SrCdF4 (P4/mmm) was studied in PET-MAD-S 1.6 (machine-learned potential), where its formation energy from the elements equals -3.4 eV per atom.
Within r2SCAN, In3GaO6 (R3, no. 146) is found to have a formation energy from the elements of -1.9 eV per atom.
ZrHfSi2S8 (P422, no. 89) was studied in PBEsol, where its formation energy from the elements equals -1.0 eV per atom.
Within PBE, CSi9 (I-4m2, no. 119) (remark: doubtful: it includes the strain energy of another functional's geometry) is found to have a formation energy from the elements of 0.2 eV per atom.
GeSSe (Pc, no. 7) was studied in r2SCAN (remark: doubtful: it includes the strain energy of another functional's geometry), where its formation energy from the elements equals -0.3 eV per atom.
Cs2MoTlF6 (Fm-3m) was studied in PBE, where its formation energy from the elements equals -2.4 eV per atom.
HfSiC2 (P3m1) was studied in revPBE (remark: doubtful: it includes the strain energy of another functional's geometry), where its formation energy from the elements equals -0.1 eV per atom.
SnHfS4 (P2_1/m, no. 11) was studied in r2SCAN, where its formation energy from the elements equals -1.0 eV per atom.
Within PBEsol, CoFe3 (P4/mmm, no. 123) is found to have a formation energy from the elements of 0.0 eV per atom.
Within PBE+U, Cr3V5Li4O16 (Cm, no. 8) is found to have a formation energy from the elements of -2.5 eV per atom.
Within rev-vdW-DF2, MgGeO2 (Cm, no. 8) is found to have a formation energy from the elements of -2.0 eV per atom.
GaB5N5P (Cm) was studied in r²SCAN+D3(BJ) (remark: doubtful: it includes the strain energy of another functional's geometry), where its formation energy from the elements equals -1.0 eV per atom.
Within PBE+D3(BJ), W2SSe3 (P-3m1) (P-3m1 order with 5% unlike pairs) is found to have a formation energy from the elements of -0.7 eV per atom.
ScSi2NbO8 (I-4m2, no. 119) was studied in PBE, where its formation energy from the elements equals -2.9 eV per atom.
Within PBE, FeLu2B4 (Ibam, no. 72) is found to have a formation energy from the elements of 0.0 eV per atom.
ZnCdSe2 (P-4m2, no. 115) was studied in PBEsol, where its formation energy from the elements equals -0.6 eV per atom.
Cu5Au3O4 (C2, no. 5) was studied in PBEsol+D3(BJ) (remark: doubtful: it includes the strain energy of another functional's geometry), where its formation energy from the elements equals -0.1 eV per atom.
H4NiO2BrCl (Cm) was studied in PBE, where its formation energy from the elements equals -0.8 eV per atom.
Within PBE, ReTiS2Se2 (P3m1, no. 156) (remark: doubtful: it includes the strain energy of another functional's geometry) is found to have a formation energy from the elements of -0.7 eV per atom.
Within PBEsol, B2 nickel beryllide is found to have a formation energy from the elements of -0.5 eV per atom.
GaAl2In2N5 (C2, no. 5) was studied in PBEsol, where its formation energy from the elements equals -0.7 eV per atom.
Within PET-OMat-S (machine-learned potential), NaCsGeAs2 (Ima2, no. 46) is found to have a formation energy from the elements of -0.3 eV per atom.
In experiments on FeTe2 (Pnnm), the formation enthalpy is -17.2 kcal/mol, or -0.249 eV/atom (298 K). iron ditelluride (P-3m1, no. 164) was studied in rev-vdW-DF2 (remark: not the ground state), where its formation energy from the elements equals -0.1 eV per atom.
HfSn2GeO8 (Cmm2) was studied in SevenNet-0 (machine-learned potential), where its formation energy from the elements equals -2.1 eV per atom.